DFT results

La10Sn3Bi3 in P-62m was studied in DFT (r2SCAN), where its electric field gradient Vzz at Sn equals 7.88 ×10²¹ V/m², its asymmetry parameter η of the Sn EFG tensor equals 0.70, its electric field gradient Vzz at Bi equals 16.7 ×10²¹ V/m², its asymmetry parameter η of the Bi EFG tensor equals 0.28, its Bi quadrupolar coupling magnitude equals 171 MHz and its highest pure quadrupole resonance frequency of bismuth equals 28.3 MHz. Within DFT (r2SCAN), Co4Ir5 in Immm is found to have a ρλ product along the least favorable axis of 15.4 ×10⁻¹⁶ Ω m². Within DFT (r2SCAN), tetragonal Y3Ag2Au in P4/mmm (remark: metallic, and in good metals electrons carry most of the heat) is found to have a Pugh's ratio B/G of 2.51, a longitudinal wave velocity of 3.90 km/s, a shear wave velocity of 1.99 km/s, an average speed of sound of 2.23 km/s, a Debye temperature of 232 K and a theoretical minimum κL of 0.53 W m⁻¹ K⁻¹. La9In3C2 in P-3m1 was studied in DFT (r2SCAN), where its ΔEf equals -0.48 eV atom⁻¹. LaYAu2Ge2 in P3m1 was studied in DFT (r2SCAN), where its La 5d PDOS per atom integrated over occupied states equals 2.1, its centroid of the occupied La 5d PDOS (EF = 0) equals -3.07 eV, its La 4f PDOS per atom integrated over occupied states equals 0.2, its centroid of the occupied La 4f PDOS (EF = 0) equals -2.24 eV, its Y 4d PDOS per atom integrated over occupied states equals 2.0 and its centroid of the occupied Y 4d PDOS (EF = 0) equals -3.40 eV. monoclinic ordered La4Sb1.5As1.5 in C2 was studied in r²SCAN+rVV10, where its intraband plasma frequency equals 1.74 eV, its √⟨v_F²⟩ equals 1.91 ×10⁵ m/s, its resistivity–mean free path product (ρλ) equals 33.2 ×10⁻¹⁶ Ω m², its lowest free-carrier plasma energy equals 1.51 eV, its max. plasma freq. equals 1.92 eV and its ρλ product along the best axis equals 28.3 ×10⁻¹⁶ Ω m². Fe3C in P6322 was studied in DFT (r2SCAN), where its imaginary part of the interband dielectric function at 0.5 eV equals 58, its imaginary part of the interband dielectric function at 0.75 eV equals 42, its imaginary part of the interband dielectric function at 1 eV equals 35, its imaginary part of the interband dielectric function at 1.25 eV equals 29, its imaginary part of the interband dielectric function at 1.5 eV equals 26 and its imaginary part of the interband dielectric function at 2 eV equals 22. Within r²SCAN+U, monoclinic CeBr2Cl in P21/m is found to have an effective density of states at the valence band edge at 300 K of 1.9e+21 cm⁻³, a splitting between the top valence band and the next same-spin band of 0.00 eV and an energy separation between the spin-up and spin-down valence-band maxima of 0.69 eV.